First-principles data

Hf0.5Zr0.5O2 in the antipolar orthorhombic phase, space group Pbca (No. 61), on a (011) polar-phase template at -2% epitaxial strain, in its own energetically favored orientation, one Hf16Zr16O64 quasirandom configuration | DFT (LDA) (remark: not checked against measurements) | energy relative to the polar orthorhombic Pca2_1 film: -17.8 meV per formula unit
monoclinic (P21/c) HfO2 with Y on 6.25% of the cation sites and compensating vacancies on 1.56% of the O sites, clamped to the polar phase's (001) plane at +1% biaxial strain, in its own lowest orientation, one quasi-random Hf30Y2O63 cell | DFT-PBEsol (remark: not checked against measurements) | energy relative to the polar orthorhombic Pca2_1 film: -47.6 meV per formula unit
HfO2 with the monoclinic P21/c structure, Gd acceptors on 6.25% of the cation sublattice, O-site vacancies (1.56%) providing charge compensation, on a (001) polar-phase template at -2% epitaxial strain, in its own energetically favored orientation, one Hf30Gd2O63 quasirandom configuration | DFT (LDA) (remark: not checked against measurements) | energy relative to the polar orthorhombic Pca2_1 film: -16.3 meV per formula unit
Y+Ta co-substituted HfO2 with the tetragonal P42/nmc structure (cation-site fractions: 6.25% Y, 6.25% Ta), on a (001) polar-phase template at 0% epitaxial strain, in its own energetically favored orientation, one Hf28Y2Ta2O64 quasirandom configuration | DFT-PBEsol (remark: the same calculation in r2SCAN+rVV10 missed its lab check; the tetragonal cell is distorted, and is tetragonal only on average) | energy relative to the polar orthorhombic Pca2_1 film: 56.8 meV per formula unit
ZrO2 in the antipolar orthorhombic phase, space group Pbca (No. 61), pinned to the (011) surface mesh of the polar phase at +3% biaxial strain, own lowest-energy film orientation | HSE06 on r2SCAN+rVV10 geometries (remark: not checked against measurements) | energy relative to the polar orthorhombic Pca2_1 film: 23.2 meV per formula unit
polar orthorhombic (Pca21) HfO2 with Sr on 3.12% of the cation sites and compensating vacancies on 1.56% of the O sites, on a (001) polar-phase template at +2% epitaxial strain, in its own energetically favored orientation, one Hf31SrO63 quasirandom configuration | HSE06 on r2SCAN+rVV10 geometries (remark: not checked against measurements) | energy relative to the polar orthorhombic Pca2_1 film: -11.8 meV per formula unit
P42/nmc tetragonal Hf0.5Zr0.5O2, Ba on 3.12% of cation sites, compensating O vacancies on 1.56% of O sites, on a (111) polar-phase template at -2% epitaxial strain, in its own energetically favored orientation, one Zr16Hf15BaO63 quasirandom configuration | HSE06 on r2SCAN+rVV10 geometries (remark: the same calculation in r2SCAN+rVV10 missed its lab check; the tetragonal cell is distorted, and is tetragonal only on average) | energy relative to the polar orthorhombic Pca2_1 film: 3.5 meV per formula unit
La-doped Pbcn HfO2 (12.5 cat.% La) with compensating O vacancies on 3.12% of O sites, on a (001) polar-phase template at -2% epitaxial strain, in its own energetically favored orientation, one Hf28La4O62 quasirandom configuration | r2SCAN+rVV10 (remark: not checked against measurements; the polar phase is strongly distorted) | energy relative to the polar orthorhombic Pca2_1 film: 25.3 meV per formula unit
polar orthorhombic (Pca21) ZrO2 with In on 6.25% of the cation sites and compensating vacancies on 1.56% of the O sites, on a (001) polar-phase template at 0% epitaxial strain, in its own energetically favored orientation, one Zr30In2O63 quasirandom configuration | r2SCAN+rVV10 (remark: not checked against measurements) | energy relative to the polar orthorhombic Pca2_1 film: 0.0 meV per formula unit
Sr-doped antipolar orthorhombic Pbca Hf0.5Zr0.5O2 with 6.25% Sr on the cation sites and 3.12% charge-compensating O vacancies on the O sites, on a (111) polar-phase template at -2% epitaxial strain, in its own energetically favored orientation, one Hf15Zr15Sr2O62 quasirandom configuration | HSE06 on r2SCAN+rVV10 geometries (remark: not checked against measurements) | energy relative to the polar orthorhombic Pca2_1 film: -24.0 meV per formula unit
t-phase ZrO2 (space group P42/nmc) with 6.25 cation% Sn, on a (001) polar-phase template at -2% epitaxial strain, in its own energetically favored orientation, one Zr30Sn2O64 quasirandom configuration | DFT-r2SCAN (remark: the same calculation in r2SCAN+rVV10 missed its lab check) | energy relative to the polar orthorhombic Pca2_1 film: 24.5 meV per formula unit
Sr-doped antipolar orthorhombic Pbca Hf0.5Zr0.5O2 with 3.12% Sr on the cation sites and 1.56% charge-compensating O vacancies on the O sites, on a (001) polar-phase template at +2% epitaxial strain, in its own energetically favored orientation, one Zr16Hf15SrO63 quasirandom configuration | HSE06 on r2SCAN+rVV10 geometries (remark: not checked against measurements) | energy relative to the polar orthorhombic Pca2_1 film: -19.7 meV per formula unit